First-principles data

1. CsNa4Ba (P-6m2): PBEsol volume 47.5 Å³/atom
2. scandium aluminate (No. 161), (11-20) facet, t_film = 10.1 Å: PBEsol ionization energy 6.68 eV
3. HgCd2STe2 (No. 44), (010) facet, t_film = 6.7 Å: WC ionization energy 5.17 eV
4. B20 manganese monosilicide (No. 198), (001) facet, t_film = 9.0 Å: PBEsol work function 4.36 eV
5. MgZn4O5 (C2/m), (100) surface, 17.4 Å film: LDA ionization energy 5.04 eV
6. ordered Sc0.4In0.4Ga0.2N (No. 8), neutral native N interstitial, 30-atom supercell: PBEsol (remark: doubtful) theoretical widest gap near the Fermi level 0.750 eV
7. SnHgTi2 (No. 47), (110) facet, t_film = 7.3 Å: LDA work function 4.48 eV
8. alpha-tin (No. 227): r2SCAN+rVV10 density of states within about 0.4 eV of the Fermi level 0.053 states/eV per atom